{"formula": "MnN₂Se₂", "sg": "No. 12", "case": "ferromagnetic alignment", "xc": "rev-vdW-DF2", "calculated energy band gap [eV]": 0.00}
{"formula": "MoWGeSi₃", "sg": "No. 99", "case": "(001) in-plane biaxial strain of +2.25%, no out-of-plane cell relaxation", "xc": "r²SCAN", "average DOS within approximately ±0.2 eV of the Fermi level [states/eV per atom]": 0.081, "strain energy per atom [meV per atom]": 21.37, "mean in-plane stress σ∥ (positive = tensile) [GPa]": 10.53}